First-principles data

* bare W(110), Mo(C6H6)2 adsorbed on a full inhibitor layer of acetylacetone (enol) (bound by Hacac → C5H7O2* + ½ H2; 2.7 per nm²), 1.48 nm² cell: transition-state theory on optB88-vdW//r2SCAN+rVV10 (remark: not checked against measurements; a structure isn't fully relaxed; with estimated vibrations) Arrhenius activation energy E_a,des for desorption of the intact molecule, T = 250 °C 0.65 eV, log10 of the molecular desorption rate constant in s⁻¹ at 150 °C 8.7, log10 of the molecular desorption rate constant in s⁻¹ at 250 °C 10.2, log10 of the molecular desorption rate constant in s⁻¹ at 350 °C 11.2
* amorphous Al2O3 with 7.2 OH per 100 Å² of surface, MoCl5 adsorbed on a full inhibitor layer of ethanethiol (bound by EtSH + OH* → C2H5S* + H2O; 4.5 per nm²), less one molecule per cell,, in-plane cell area 1.11 nm²: transition-state theory on optB88-vdW//r2SCAN+rVV10 (remark: not checked against measurements; one patch of a glass that a learned potential made; the slab has a lower form; with estimated vibrations) Arrhenius activation energy E_a,des for desorption of the intact molecule, T = 400 °C 1.54 eV, log10 of the molecular desorption rate constant in s⁻¹ at 250 °C 3.9, log10 of the molecular desorption rate constant in s⁻¹ at 400 °C 7.2, log10 of the molecular desorption rate constant in s⁻¹ at 550 °C 9.3
* amorphous SiO2 dried to 1.4 free OH per nm², with strained Si atoms exposed, methylsilane adsorbed, in-plane cell area 1.45 nm²: transition-state theory on r2SCAN+rVV10 (remark: not checked against measurements; one patch of a glass that a learned potential made; the slab has a lower form) Arrhenius activation energy E_a,des for desorption of the intact molecule, T = 250 °C 0.30 eV, log10 of the pre-exponential for desorption of the adsorbed molecule without reaction, in s⁻¹, at 250 °C 15.1, log10 of the molecular desorption rate constant in s⁻¹ at 150 °C 11.5, log10 of the molecular desorption rate constant in s⁻¹ at 250 °C 12.2, log10 of the molecular desorption rate constant in s⁻¹ at 350 °C 12.7, log10 of the molecular desorption rate constant in s⁻¹ at 450 °C 13.0
* amorphous Si3N4 surface with 4.3 NH2 nm⁻² and 4.3 NH nm⁻², HCOOH adsorbed, in-plane cell area 1.16 nm²: transition-state theory on r2SCAN+rVV10 (remark: not checked against measurements; one patch of a glass that a learned potential made; the slab has a lower form) Arrhenius activation energy E_a,des for desorption of the intact molecule, T = 250 °C 0.96 eV, log10 of the pre-exponential for desorption of the adsorbed molecule without reaction, in s⁻¹, at 250 °C 17.5, log10 of the molecular desorption rate constant in s⁻¹ at 150 °C 6.1, log10 of the molecular desorption rate constant in s⁻¹ at 250 °C 8.3, log10 of the molecular desorption rate constant in s⁻¹ at 350 °C 9.7, log10 of the molecular desorption rate constant in s⁻¹ at 450 °C 10.8
* clean Mo(110) surface, Mo(CO)6 adsorbed on a full inhibitor layer of methanesulfonic acid (bound by MeSO3H → CH3SO3* + ½ H2; 5.9 per nm²), in-plane cell area 1.54 nm²: transition-state theory on optB88-vdW//r2SCAN+rVV10 (remark: not checked against measurements; with estimated vibrations) Arrhenius activation energy E_a,des for desorption of the intact molecule, T = 250 °C 0.47 eV, log10 of the molecular desorption rate constant in s⁻¹ at 150 °C 10.8, log10 of the molecular desorption rate constant in s⁻¹ at 250 °C 11.9, log10 of the molecular desorption rate constant in s⁻¹ at 350 °C 12.6
* clean Ru(0001) surface, (2,4-dimethylpentadienyl)(ethylcyclopentadienyl)ruthenium adsorbed on a full inhibitor layer of aniline (bound by aniline → C6H6N* + ½ H2; 1.9 per nm²), less one molecule per cell,, in-plane cell area 1.57 nm²: transition-state theory on optB88-vdW//r2SCAN+rVV10 (remark: not checked against measurements; with estimated vibrations) Arrhenius activation energy E_a,des for desorption of the intact molecule, T = 250 °C 1.26 eV, log10 of the molecular desorption rate constant in s⁻¹ at 150 °C 3.0, log10 of the molecular desorption rate constant in s⁻¹ at 250 °C 5.9, log10 of the molecular desorption rate constant in s⁻¹ at 350 °C 7.8
* amorphous HfO2 with 6.7 OH per 100 Å² of surface, HfI4 adsorbed on a full inhibitor layer of butylphosphonic acid (bound by BuPO3H2 + OH* → PC4H10O3* + H2O; 3.3 per nm²), in-plane cell area 1.19 nm²: transition-state theory on optB88-vdW//r2SCAN+rVV10 (remark: not checked against measurements; one patch of a glass that a learned potential made; with estimated vibrations) Arrhenius activation energy E_a,des for desorption of the intact molecule, T = 250 °C 0.69 eV, log10 of the molecular desorption rate constant in s⁻¹ at 150 °C 9.5, log10 of the molecular desorption rate constant in s⁻¹ at 250 °C 11.1, log10 of the molecular desorption rate constant in s⁻¹ at 350 °C 12.2